DFT results

## BiSbSe<sub>2</sub>I<sub>2</sub> (P2<sub>1</sub>/m), 2D form, layer count 1
PBE+D3(BJ) results
energy of formation: -0.43 eV per atom

## Ca<sub>2</sub>TiSnO<sub>6</sub> (P4/mmm)
MACE-MPA-0 (machine-learned potential) results
energy of formation: -2.72 eV per atom

## ordered InSe<sub>0.5</sub>S<sub>0.5</sub> (R3m)
rVV10 results
energy of formation: -0.54 eV per atom

## Li<sub>4</sub>BaP<sub>2</sub> (I4<sub>1</sub>/amd)
PBEsol results
energy of formation: -0.68 eV per atom

## HfZr3Ga2 (Fmm2)
PBEsol results
energy of formation: -0.49 eV per atom

## PdNiSi2 (Pmc21)
PBE results
energy of formation: -0.51 eV per atom

## Hf3TaC4 (P-43m)
PET-MAD-S 1.6 (machine-learned potential) results
energy of formation: -0.49 eV per atom

## ordered Ba<sub>0.75</sub>Sr<sub>0.25</sub>Pb (Cm)
PBE results
energy of formation: -0.59 eV per atom

## Cd<sub>9</sub>Zn<sub>2</sub>HgS<sub>12</sub> (Cm)
PBE results
remark: doubtful: it includes the strain energy of another functional's geometry
energy of formation: -0.64 eV per atom

## Ba<sub>3</sub>SrZr<sub>2</sub>Sn<sub>2</sub>O<sub>12</sub> (I4mm)
PBE results
remark: doubtful: it includes the strain energy of another functional's geometry
energy of formation: -2.74 eV per atom

## B<sub>4</sub>AlAs<sub>5</sub> (Imm2)
PET-OMAD-S (machine-learned potential) results
energy of formation: 0.01 eV per atom

## PtGe<sub>2</sub> (Pnnm)
PET-OMat-S (machine-learned potential) results
energy of formation: -0.35 eV per atom